Calculated properties

r2SCAN+rVV10 gives the etch step *GaCl2 + Cl2(g) → *GaCl2-Cl + Cl (on 1 As), where Cl is shared with Ga (Cl2 splitting its Cl-Cl bond; once the site has reacted with 2 Cl2) on bare GaAs(110) (1.35 nm² cell) (remark: not checked against measurements; a barrierless path may exist; a higher saddle may lie on the way; a lower path may exist; the molecule first splits at other atoms; the saddle covers only a later part of the step; the saddle covers only part of the step) an Ea (reverse) of 0.15 eV.
r2SCAN+rVV10//rev-vdW-DF2 gives solid Sr(C17H29)2(thf) (C17H29 has SMILES CC(C)(C)c1cc(C(C)(C)C)[c-](C(C)(C)C)c1) (molecular crystal, space group P21/c, 4 formula units per primitive cell, hypothetical packing copied from the Ba analogue) (remark: the same calculation in rev-vdW-DF2 missed its lab check on differences between like compounds) a vibrationless sublimation energy Δ_subE at 0 K of 175.0 kJ/mol and a latent heat of sublimation at 298 K, estimated by subtracting 2RT from the static energy of 170.0 kJ/mol.
DFT-PBEsol predicts that the (W_Mo + N_S) complex in 2H-molybdenum disulphide (2H polytype, at the measured lattice, charge 0, Cs symmetry, local vibrational mode: the highest of 3) has a harmonic wavenumber ν̃ of 599 cm-1.
RPBE//rev-vdW-DF2 predicts that *CH3OH → *CH2OH + *H on Mo(321) predosed with iodine to 6.3 atoms nm⁻² (1.11 nm² cell) (remark: not checked against measurements) has an energy change of the surface reaction, each species adsorbed on its own of 0.29 eV.
DFT-PBEsol gives the band of the wag of CH2 bonded to C and Si (mixed with the rock of CH3 bonded to C; one mode per cell) at the reacting site after the step O-H* + Si(nPr)Cl3 → O-Si(nPr)Cl2* + HCl on OH-terminated α-cristobalite SiO2(101) with 4.9 single Si-OH groups per nm² (1.6 nm² cell) (remark: not checked against measurements; the product may have lower forms) a per-cell infrared absorption intensity for light polarized normal to the surface of 9.1 km/mol.
ωB97M-V/SMD//B3LYP-D4 predicts that H2F3⁻-induced splitting of Si(CH3)(OH)2-NHSiH3 (SiCN model cluster) at its Si–N bond under aqueous conditions (3 further explicit waters, etchant at 1 mol/L, associative path) (remark: this method missed its lab check) has a complexation free energy at 25 °C (reactant complex minus separated reactants) of 13.9 kJ/mol, a Gibbs free energy of the first transition state (Si-F bond formation) relative to the separated reactants at 25 °C of 51.9 kJ/mol, a Gibbs energy of the addition intermediate at 25 °C measured from the isolated reactants of 2.4 kJ/mol and a product-complex free energy at 25 °C, referenced to the free reactants of -31.6 kJ/mol.
DFT-HSE06 predicts that a regular O atom near the interface of SiO2 on Si0.75Ge0.25(001) strained to Si (0.3 Å into the Si0.75Ge0.25 from interface 1, total charge +1, reaction: H in a bond of the channel → H on the interface's O) (remark: one path at one site in one model; not checked against measurements) has a reaction energy ΔEr (EFS − EIS) of 0.17 eV.
r2SCAN+rVV10 gives one H2 molecule in ZrSiO4 glass (at one cell's lowest site, centred 2.55 Å from the nearest atom of the undisturbed glass, closest contact H to O 2.43 Å, at rest) (remark: a learned potential made the glass) a Bader charge q_mol of the molecule of 0.00 e, an intramolecular bond distance of 0.747 Å, a maximum atomic displacement of the glass of 0.09 Å and a strain energy E_strain of the host glass of 0.01 eV.
HSE06 on r2SCAN geometries predicts that an excess Ru atom in non-crystalline CaMgSi2O6 (charge 0, mean over cells' lowest sites) (remark: not checked against measurements; a learned potential made the glass) has a solution energy with a gas-phase Ru atom as reference of -1.67 eV.
PBEsol on r2SCAN geometries gives dissolved Ga in Ni2Al3 (space group P-3m1) (rich limits set by the pure elements or spontaneous vacancies, ignoring other compounds) (remark: the same calculation in r2SCAN missed its lab check; this route is in doubt) a Ni-rich equilibrium activation enthalpy of diffusion via V_Ni, with its most stable site as the zero of energy of 6.97 eV, an equilibrium activation energy for diffusion by the Al vacancy mechanism, relative to its most stable site (Ni-rich limit) of 2.67 eV, an equilibrium activation energy for diffusion by the Ni vacancy mechanism, relative to its most stable site (Al-rich limit) of 3.06 eV and an Al-rich equilibrium activation enthalpy of diffusion via V_Al, with its most stable site as the zero of energy of 3.94 eV.
DFT (LDA) gives tetragonal (P42/nmc) HfO2 with Sr on 3.12% of the cation sites, compensating vacancies on 1.56% of the O sites and uncompensated vacancies on 3.12% of the O sites (stress-free, one quasi-random Hf31SrO61 cell) (remark: not checked against measurements; the tetragonal cell is distorted, and is tetragonal only on average) a mean optical dielectric constant of 5.60.
r2SCAN+rVV10 predicts that a 5-atom Pd cluster on monolayer 1T-HfS2 (lowest flat-lying form) has a shortest Pd-Pd distance in the cluster of 2.69 Å, a nearest-neighbour distance to surface S of 2.31 Å, a Σq_Bader over the cluster atoms of -0.01 e, a net Hirshfeld spin moment of the cluster of 0.0 μ_B and an energy to detach the cluster from the support with its shape held frozen (positive if bound) of 11.11 eV.